First-principles data

Al4CuIr (I422, #97), neutral Cu-on-Ir antisite defect, calculated in a cell of 24 atoms; DFT-PBEsol; DOS near EF (about ±0.4 eV) 0.391 states/eV per atom
MoRe2O9 (Cmmm, #65), neutral O vacancy (site 3 of 4), calculated in a cell of 24 atoms; DFT-PBEsol (remark: doubtful); DOS near EF (about ±0.4 eV) 0.372 states/eV per atom
Si4Ge3C (P-43m, #215), neutral Ge-on-C antisite defect, calculated in a cell of 64 atoms; DFT-PBE; DOS near EF (about ±0.4 eV) 0.087 states/eV per atom
TiHfSi4 (P2/c, #13); DFT-PBE; DOS near EF (about ±0.4 eV) 0.334 states/eV per atom
PtTeSe (P3m1, #156); DFT (LDA); DOS near EF (about ±0.4 eV) 0.336 states/eV per atom
SiSn (P3m1, #156), Sn-site P (next to 4 Sn), sublattice concentration 1/12; DFT-PBE; DOS near EF (about ±0.4 eV) 0.211 states/eV per atom
Sn2CuAgNi4 (P4/mmm, #123); DFT-PBE; DOS near EF (about ±0.4 eV) 0.582 states/eV per atom
Ta4Nb2N3 (C2/m), Sb substituting for Ta, 25% Sb; DFT-PBEsol; DOS near EF (about ±0.4 eV) 0.354 states/eV per atom
InAl3Cu2Ni2 (I4mm, #107); DFT-PBE; DOS near EF (about ±0.4 eV) 0.231 states/eV per atom; excess enthalpy over a mechanical mixture of P4/mmm NiCuAl2 and P4/mmm NiCuIn2 30.25 meV/atom
MoW2GeSi5 (P1, #1), Ge-site Pb, sublattice concentration 1/4; r²SCAN+SOC; DOS near EF (about ±0.4 eV) 0.122 states/eV per atom
SbVSe4, two-dimensional (2D) nanosheet; WC; DOS near EF (about ±0.4 eV) 0.530 states/eV per atom; electron spin polarization in an energy window around EF 32.34 %; max. atomic spin moment ms 0.633 μ_B
SrPd3Pt2 (Cmmm); DFT-PBE; DOS near EF (about ±0.4 eV) 0.800 states/eV per atom; excess enthalpy over a mechanical mixture of P6/mmm SrPt5 and P6/mmm SrPd5 -32.76 meV/atom